Computed values

wurtzite GaN, N_i defect, in its lowest form at each charge; DD-r2SCAN (remark: not checked against measurements); relaxation volume (charge -1, Fermi level at the valence band top) 12.3 Å³; relaxation volume (charge -1, Fermi level at the conduction band bottom) 6.2 Å³; slope of the formation energy with tensile biaxial strain in the (001) plane (charge -1, Fermi level at the valence band top) -278 meV/%; slope of the formation energy with tensile strain under uniaxial stress along [100] (charge -1, Fermi level at the valence band top, minimum over orientations) -132 meV/%; slope of the formation energy with tensile strain under uniaxial stress along [100] (charge -1, Fermi level at the valence band top, maximum over orientations) -16 meV/%
L12 Al3Sc, Ga_Al defect; RPBE (remark: not checked against measurements); relaxation volume -0.2 Å³; slope of the formation energy with tensile biaxial strain in the (001) plane (minimum over orientations) 1 meV/%; slope of the formation energy with tensile biaxial strain in the (001) plane (maximum over orientations) 4 meV/%; slope of the formation energy with tensile strain under uniaxial stress along [100] (minimum over orientations) -1 meV/%; slope of the formation energy with tensile strain under uniaxial stress along [100] (maximum over orientations) 2 meV/%
zinc blende InP, P_In–Va_In, in its lowest form at each charge; DD-r2SCAN; relaxation volume (charge -1, Fermi level at the valence band top) -37.2 Å³; relaxation volume (charge -1, Fermi level at the conduction band bottom) -51.2 Å³; slope of the formation energy with tensile biaxial strain in the (001) plane (charge -1, Fermi level at the valence band top, minimum over orientations) 111 meV/%; slope of the formation energy with tensile biaxial strain in the (001) plane (charge -1, Fermi level at the valence band top, maximum over orientations) 170 meV/%; slope of the formation energy with tensile strain under uniaxial stress along [110] (charge -1, Fermi level at the valence band top, minimum over orientations) 36 meV/%; slope of the formation energy with tensile strain under uniaxial stress along [110] (charge -1, Fermi level at the valence band top, maximum over orientations) 85 meV/%
4H-SiC, Cl_i defect, in the lowest form on its migration path; r²SCAN (remark: not checked against measurements); relaxation volume (charge +1, Fermi level at the valence band top) 17.0 Å³; relaxation volume (charge +1, Fermi level at the conduction band bottom) 17.4 Å³